We ran harmonic transition-state theory on optB88-vdW//rev-vdW-DF2 on HCOOH(ads) → HCO(ads) + OH(ads) on F-covered Mo(110), initial F coverage 10.7 atoms nm⁻² (supercell area of 1.12 nm²) (remark: the same calculation in rev-vdW-DF2 missed its lab check on clean surfaces' barriers; the layer rearranges into a higher form than its reference, and a lower one may exist; the layer has a lower arrangement that the search missed; the barrier may be too high, as the path starts above the reactants' lowest state) and found that its log10 k$_f$(200 °C) in s⁻¹ is 8.2, its log10 k$_f$(300 °C) in s⁻¹ is 9.0, its log10 k$_f$(400 °C) in s⁻¹ is 9.6 and its log10 of the site-normalized backward rate constant in s⁻¹ at unit coverages, 300 °C is -4.9. We ran harmonic transition-state theory on RPBE//rev-vdW-DF2 on H loss from cyclo[C(CHC)CH(O)CHCHCHCH]* to the surface, giving cyclo[C(CHC)CH(O)CCHCHCH]* + H*, on Ru(10$\bar{1}$5) and found that its log10 k$_f$(200 °C) in s⁻¹ is -3.0, its log10 k$_f$(300 °C) in s⁻¹ is -0.2, its log10 k$_f$(400 °C) in s⁻¹ is 1.8 and its log10 of the site-normalized backward rate constant in s⁻¹ at unit coverages, 300 °C is 6.1.